Simulation summary

With DFT-PBE, we obtain for BiRuO₃ [R3m, no. 160] a ρ of 8.841 g/cm^3, a ⟨dNN⟩ of 2.067 Å, a unit-cell parameter a of 5.781 Å, a cell length c of 6.969 Å and an average nearest-neighbor distance at the 6-coordinate Ru site of 2.053 Å.